Computed values

Within PBE+D3(BJ), a sheet of molybdenum rhenium sulfide MoReS4 (Cm) (1-layer-thick film) is found to have a work function of 4.48 eV.
The (110) surface of NbFeSb (F-43m) (8.4 Å film) was studied in r2SCAN+rVV10 (remark: doubtful), where its work function equals 4.23 eV.
Within PBEsol, a (010) slab of hafnium titanium nitride HfTi3N2 (Amm2) (d_slab = 3.5 Å) is found to have a work function of 3.82 eV.
Within PBE, a (110) slab of TiWRu2 intermetallic (P4/mmm) (d_slab = 12.5 Å) is found to have a work function of 4.52 eV.